Computed values

rock-salt TaC (Fm-3m), N migration by the interstitial mechanism, path: the lowest for long-range travel | r2SCAN (remark: not checked against measurements) | migration barrier Em 1.05 eV | volume of migration, defined as +∂Em/∂p -1.0 Å3 | ∂Em/∂ε_biax in the (001) plane, tensile strain positive 34 meV/% | strain sensitivity of the diffusion (migration) barrier, ∂Em/∂ε, uniaxial stress along [100], tension positive 15 meV/%
amorphous oxide of Ga and Zn in the atomic ratio 1:5, O atom (bonded to 1 Ga and 2 Zn; 3.13 Å from the defect) at interstitial H (charge -1; as H on metal; nearest metals Zn at 1.6 Å, Zn at 1.7 Å, Zn at 2.8 Å, Zn at 3.1 Å and Zn at 3.2 Å) | HSE06 on r2SCAN geometries (remark: such values missed their lab check; a learned potential made the glass; usually not the lowest form at this charge; includes a lasting rearrangement of the glass; the sign means little, as η is near 1) | ¹⁷O quadrupole coupling C_Q (eQV_zz/h) 4.79 MHz
the reaction ScBr3* → ScBr2* + Br* on Al/Sc-terminated Al3Sc(111) precovered with 8.6 CH3 per nm², 1.16 nm² cell | r2SCAN+rVV10//rev-vdW-DF2 (remark: the same calculation in rev-vdW-DF2 missed its lab check on clean surfaces' barriers; the layer rearranges into a higher form than its reference, and a lower one may exist; the barrier may be too high, as the path starts above the reactants' lowest state; the saddle has no imaginary mode on a rigid slab) | activation energy from the adsorbed reactant 1.75 eV
fragmentation of surface-bound Ti(CH3)Cl3 into TiCl3 and CH3 adsorbates on Al-terminated Al3Ti(110) after preadsorption of 10.7 × 10¹⁴ C atoms/cm², slab area 1.4 × 10⁻¹⁴ cm² per cell | r2SCAN+rVV10//rev-vdW-DF2 (remark: the same calculation in rev-vdW-DF2 missed its lab check on clean surfaces' barriers; the layer has a lower arrangement that the search missed; the surface itself rearranges; counts from the reactant's rearranged layer; the top may be too high, as its layer is in a higher form than the reactant's; may include a further rebuilding of the surface; the clean surface was searched harder than the layer) | transition-state destabilisation relative to the clean surface, both energies referenced to the gas (positive = less stable) -1.96 eV
Mg-doped AlP (F-43m, 3.8×10²⁰ cm⁻³, 1.56% of Al sites substituted), periodic charge-neutral doping, pristine r2SCAN lattice constants | r2SCAN (remark: the same calculation in HSE06 missed its lab check) | relative change in the optical effective mass due to spin-orbit coupling for the undoped host at the same hole density in the rigid-band approximation 8 %
Ni(CH3CH(CH2)NC(CH3)NCH(CH3)CH3)(iPr-amd) adsorbed on Ni/Si-terminated NiSi(010) (axes b < a < c), iPr-amd: N,N'-diisopropylacetamidinate | rev-vdW-DF2 (remark: the surface itself rearranges; some starts fell apart, so it may be short-lived) | shortest Ni–Si bond length between adsorbate and surface 2.28 Å | shortest bond from adsorbate Ni to surface Ni 2.52 Å | shortest C–Si bond length between adsorbate and surface 1.92 Å | shortest N–Si bond length between adsorbate and surface 1.82 Å | longest C–C bond in the adsorbed species 1.54 Å | longest carbon-nitrogen bond length in the adsorbate 1.49 Å
Sb_4 cluster on the bare buckled-dimer Ge(100) surface in its p(2×2) cell, lowest-energy structure found, unreacted with the surface | rev-vdW-DF2 (remark: the same calculation in r2SCAN+rVV10 missed its lab check) | cohesive energy per atom of the adsorbed cluster, including its bonding to the surface, vs. free atoms (positive = bound) 3.21 eV | E_2 + E_2 − EN (adsorbed clusters, N the total number of atoms) 0.17 eV
P substitution for Ir at the coincidence-lattice interface between IrAl(110) and O-terminated α-quartz SiO2(0001), lowest-energy site, one solute atom per 1.27 nm², 10:6 surface unit cell match, twist angle 0°, SiO2 strain 1.4% and -0.6% | r2SCAN (remark: an idealized interface, with no sites tried inside the SiO2; the partner has distorted; the host has moments that may be an artifact) | shortest P-Ir distance from the solute 2.45 Å | shortest P-Al distance from the solute 2.96 Å | net Bader charge of the P solute -0.07 e | Voronoi volume of the P solute 17.7 Å3
Cu (Fm-3m), solute Mg on the (111) surface, unreconstructed, with the A step (close-packed, with a square microfacet), on the vicinal (557) surface with terraces 12.4 Å wide, one Mg per 7.6 Å of step, with Mg attached to the step as an adatom | PBEsol (remark: converged only to about 0.04 eV) | work-function shift Δφ with respect to the clean surface -0.41 eV
cubic intermetallic ScAl (Pm-3m), suspended (110)-oriented film, 1.19 nm in thickness,, 5-layer slab at 300 K, current in the [1-10] direction | PBEsol on rescaled r2SCAN geometries (remark: not checked against measurements) | G_ball/W (ΔEF = -0.2 eV) 4.43 G₀/nm | G_ball/W (ΔEF = -0.1 eV) 4.90 G₀/nm | G_ball/W (ΔEF = +0.1 eV) 6.17 G₀/nm | G_ball/W (ΔEF = +0.2 eV) 6.92 G₀/nm
aqueous cleavage of the Si-P bond of SiH2(OH)-PH2 (a cluster model of phosphorus-doped silicon) by water (helped by H3PO4), 3 added explicit waters, c(etchant) = 1 mol/L, along the associative path | ωB97M-V/C-PCM//B3LYP-D4 (remark: this method missed its lab check) | free energy of the pre-reaction complex with respect to the isolated reactants at 25 °C 18.7 kJ mol⁻¹ | TS1 free energy relative to the separate reactants at 25 °C (2 H transfers) 83.3 kJ mol⁻¹ | Gibbs free energy change from the isolated reactants to the first intermediate, in which the bond remains intact, at 25 °C 59.3 kJ mol⁻¹ | G_rel(TS2) at 25 °C (Si–O bond making, isolated reactants = 0) 82.0 kJ mol⁻¹ | Gibbs free energy change from the separated reactants to the second intermediate, an adduct, at 25 °C 44.2 kJ mol⁻¹ | relative free energy of the product complex (PC) at 25 °C, with the sum of the isolated reactants set to zero -57.9 kJ mol⁻¹
amorphous SiO2 sandwiched between Mo(110) electrodes with 1.8 additional O atoms/nm², O atom (bonded to 2 Si at 1.62 Å with an angle of 126°; 3.4 Å from the defect's centre; 4.2 Å into the amorphous SiO2 from the electrode's outer plane) at interstitial F (1.7 Å into the amorphous SiO2 from the electrode's outer plane) in a stack | r2SCAN ΔSCF (remark: atoms' shifts narrowly missed their lab check; one small model of the interface; the stack has a lower, rebuilt form) | O 1s core-level shift (CLS) referenced to the same atom in the defect-free cell -0.04 eV